Simulation summary

r²SCAN gives the Σ25 (430)[001] symmetric tilt grain boundary in bcc W (remark: not checked against measurements) a work of separation to the crystal's plain, relaxed faces of 5.42 J/m² and a work of cleaving the perfect crystal on the boundary's planes of 7.60 J/m².